First-principles data

Crystal	Symmetry	Case	Method	Remark	Result
monoclinic zirconia	P21/c	substitutional tellurium impurity at the oxygen site (TeO), charge +1, spin 1/2, on the O site with 3 Zr at a mean 2.09 Å, about C1 symmetry, nucleus: O with 3 Zr at 2.07 to 2.22 Å, 3.03 Å from the atom with the most spin	HSE06	this charge is never the stable one	local p-channel spin population (PAW-sphere projection) 0.012 electrons
fluorinated monoclinic HfO2(-111), with 18.3 F per nm²	-	reaction Hf* + 4 F* + 2 SiCl4(g) → Hf vacancy + HfF2Cl2(g) + 2 SiFCl3(g) at a top Hf atom (originally bonded to 6 F; already out on the surface, 6.3 Å from its lattice site), in a rebuilt form of the surface, 1.31 nm² cell	RPBE//r²SCAN+rVV10	r2SCAN+rVV10 missed its lab check on which materials etch; the surface has many rebuilt forms, and lower ones may exist; the surface is metastable, as it has a lower form	energy change of the overall reaction per etched atom 0.41 eV
amorphous Ga2O3	-	Ga atom (bonded to 4 O; 3.20 Å from the defect) at interstitial H (charge +1; as a hydroxyl; nearest metals Ga at 2.5 Å, Ga at 2.5 Å, Ga at 2.8 Å, Ga at 2.9 Å and Ga at 3.2 Å)	HSE06 on r²SCAN geometries	such values missed their lab check; a learned potential made the glass; includes a lasting rearrangement of the glass	⁷¹Ga NMR quadrupolar coupling parameter C_Q -14.1 MHz
initially unpassivated 4H-SiC(11-20) with 22.4 nm⁻² adsorbed O	-	reaction H2O(g) → O(surface) + H2(g), 1.07 nm² cell	rev-vdW-DF2//r²SCAN+rVV10	r2SCAN+rVV10 missed its lab check on metals; a lower structure may exist; a rebuilt layer, which a real surface needn't reach	average reaction energy from zero to this coverage -1.08 eV
α-cristobalite SiO2(101) with 4.9 single silanols per nm²	-	O atom (in ClHO2V; bonded to V) of the adsorbed product of the step O-VOCl2* + H2O → O-VOCl(OH)* + HCl (earlier: VOCl3 binds at O-H and loses Cl as HCl), coverage 0.61 per nm²	HSE06 ΔSCF on r²SCAN+rVV10 geometries	not checked against measurements; the product may have lower forms	O 1s binding energy shift relative to O bonded to V in gas-phase VOCl3 -1.26 eV
pristine α-Al2O3(1-102)	-	ordered monolayer of the alcohol C8H18O (R-OH → RO* + H*, R = octyl, H* on a surface anion)	r²SCAN+rVV10 on rev-vdW-DF2 geometries	not checked against measurements; a small difference, which magnifies errors	grafting energy per additional molecule between grafting densities of 2.74 and 4.11 nm⁻² (negative = favourable) -2.8 eV
SiHCl3(g) + Si(CH3)3(N(CH3)2)(g) → SiHCl2N(CH3)2(g) + SiCl(CH3)3(g)	-	-	transition-state theory with Eckart tunneling on PW6B95-D3(BJ)//ωB97X-D3(BJ)	not checked against measurements; part of the path wasn't followed, so the barrier may be higher	log10(k_∞/cm³ molecule⁻¹ s⁻¹) at 100 °C -29.0; log10(k_∞/cm³ molecule⁻¹ s⁻¹) at 200 °C -26.5; log10(k_∞/cm³ molecule⁻¹ s⁻¹) at 300 °C -24.8; log10(k_∞/cm³ molecule⁻¹ s⁻¹) at 400 °C -23.6
chlorine-passivated germanium (111) surface	-	reaction BH3(g) + Cl* → BH2* + HCl(g) (exchange with a surface group; the two bonds swap partners) at a surface Ge atom, 1.25 nm² cell	r²SCAN+rVV10	not checked against measurements	activation energy from the adsorbed state 1.91 eV; transition state energy with respect to the isolated reactants 1.66 eV; energy barrier of the reverse surface reaction, from adsorbed products 1.49 eV; E_a,overall incl. desorption (largest energy increase from any state to a later one) 1.91 eV
cleavage of the In–Sb bond by H3PO4 in water for the InCl2(H2O)-SbH2 cluster model of InSb	-	3 further explicit waters, etchant at 1 mol/L, a path on which the metal first binds the new group	ωB97M-V/C-PCM//B3LYP-D4	this method missed its lab check; includes the metal's uptake of water; the metal may hold too few waters	ΔG_PC relative to isolated reactants (T = 25 °C) 25.6 kJ/mol
SiH2(OH)-SiH3 + HF2⁻ + NH4⁺ (aqueous Si–Si cleavage, Si cluster model)	-	3 further explicit waters, etchant at 1 mol/L, its parts already together, associative path	ωB97M-V/SMD//B3LYP-D4	this method missed its lab check	Gibbs free energy of the reactant complex relative to the separated reactants at 25 °C 25.0 kJ/mol; ΔG for forming the first intermediate, an adduct, from the separate reactants at 25 °C 15.9 kJ/mol; relative free energy of TS2 at 25 °C (Si-F bond formation, separated reactants taken as zero) 60.4 kJ/mol; Gibbs free energy of the second intermediate (adduct) relative to the separated reactants at 25 °C 42.2 kJ/mol; Gibbs free energy of TS3 relative to separated reactants (Si–Si cleavage, 25 °C) 68.6 kJ/mol; Gibbs free energy change ΔG from the free reactants to the 3rd intermediate (bond broken, central atom bearing a new group) at 25 °C 42.1 kJ/mol
near-interfacial O vacancy in the am-Al2O3/ZnO(11-20) heterostructure	-	2.3 Å into the ZnO from interface 1, at a site bonded to 4 Zn	HSE06	one site in one model; this method missed its lab check	isotropic hyperfine coupling constant A_iso of the 67Zn nucleus with the most spin density, charge state +1 201.1 MHz
amorphous In-Ga-Zn-O (In:Ga:Zn = 2:1:3)	-	O atom (bonded to 4 Zn; 2.97 Å from the defect) at an O vacancy holding one H (charge +1; as H on metal; the missing O was bonded to 1 In and 2 Zn; nearest metals Zn at 1.8 Å, In at 2.0 Å, Zn at 2.6 Å, Zn at 3.4 Å and Zn at 3.4 Å)	LAK on r²SCAN geometries	such values missed their lab check; a learned potential made the glass	oxygen-17 quadrupolar coupling C_Q 1.76 MHz